Computed values

At the DD-PBE0 on HSE06 geometries level, a hydrogen–titanium defect pair (H_i–Ti_Si) in beta-Si3N4 (P63/m, No. 176) (charge 0, spin 1/2, about Cs symmetry, nucleus: Si with 4 N at 1.67 to 1.75 Å, 3.02 Å from the atom with the most spin, mean of 2 alike) shows an atomic spin population (Voronoi partitioning) of 0.005 electrons.
At the r2SCAN+rVV10//rev-vdW-DF2 level, WCl5* + B* → WCl4* + BCl* on W(110) (remark: this method puts whole depositions too far uphill) shows a reaction energy with each species adsorbed separately of -0.20 eV.
According to HSE06, a substitutional copper impurity at the titanium site in anatase TiO2 (charge 0, spin 3/2, about C2v symmetry, nucleus: Ti with 6 O at 1.88 to 1.98 Å, 3.75 Å from the atom with the most spin, mean of 2 alike) (remark: a lower, rearranged state exists) has an atomic spin population (Voronoi partitioning) of 0.015 electrons, a net s-electron spin within the atom's projector augmented-wave sphere of 0.001 electrons, a l = 1 component of the spin population in the atom's PAW sphere of 0.003 electrons and a d contribution to the site's PAW-sphere spin magnetisation of 0.015 electrons.
According to HISS, interstitial H near the interface of amorphous HfO2 on amorphous In3GaZn2O8 (2.9 Å into the amorphous HfO2 from interface 2, bonded to 1 O at charge +1, bonded to 2 Hf + 1 Zn at charge -1, Fermi level at the VBM of amorphous In3GaZn2O8, against H2 molecules) (remark: one site in one model; not checked against measurements) has a defect formation energy in charge state +1 of -3.43 eV.
At the optB88-vdW//rev-vdW-DF2 level, Co/Si-terminated CoSi(100) with adsorbed SiH2 (remark: the same calculation in rev-vdW-DF2 missed its lab check) shows a ΔE_form (ref. SiH4(g) and H2(g)) of -0.74 eV.
At the r2SCAN level, a Zn atom (bonded to 5 O; 3.39 Å from the defect) at interstitial H (charge -1; as H on metal; nearest metals In at 1.8 Å, In at 2.8 Å, Ga at 3.0 Å, Zn at 3.2 Å and In at 3.3 Å) in amorphous InGaZnO4 of low density (5.24 g/cm³) (remark: such values missed their lab check; a learned potential made the glass; usually not the lowest form at this charge; includes a lasting rearrangement of the glass; the sign means little, as η is near 1) shows a ⁶⁷Zn C_Q of -6.4 MHz and a η_Q of 0.90.
At the ωB97M-V/C-PCM//B3LYP-D4 with no outer waters level, the aqueous half-reaction [MoOF4(H2O)]⁻ + H⁺ + e⁻ ⇌ [MoF4(OH)(H2O)]⁻ (remark: the same calculation in ωB97M-V/SMD missed its lab check) shows an E⁰ vs. standard hydrogen electrode of -0.40 V.
At the r2SCAN molecular dynamics level, one impact of a neutral 25 eV Ar atom on clean Cu(111) (target at 0 K, bombarded at normal incidence, line of incidence 0.71 and 1.90 Å from two Cu atoms in the top surface plane, depth zero at the highest host atom, negative on the vacuum side) (remark: one trajectory, not a mean) shows an instantaneous penetration depth of the projectile at 38 fs of -0.90 Å, an instantaneous penetration depth of the projectile at 52.6 fs of -1.11 Å, an instantaneous penetration depth of the projectile at 67.2 fs of -1.64 Å, an instantaneous penetration depth of the projectile at 80.5 fs of -2.21 Å, an instantaneous penetration depth of the projectile at 106.3 fs of -3.35 Å and an instantaneous penetration depth of the projectile at 119.2 fs of -3.92 Å.